{"formula": "second transition state in the aqueous cleavage of the In-O bond of In(OH)2(H2O)-OSi(OH)3 (a cluster model of a silicate of In) by HF2⁻", "case": "3 further explicit waters, etchant at 1 mol/L, a path on which the metal first binds the new group; at this point: In-F forms", "xc": "B3LYP-D4/C-PCM", "length of the In–O bond to the leaving group [Å]": 2.098, "magnitude of the imaginary wavenumber [cm-1]": 97, "d(In–F) of the forming bond [Å]": 2.545, "∠(forming bond, bond to LG) [degrees]": 83}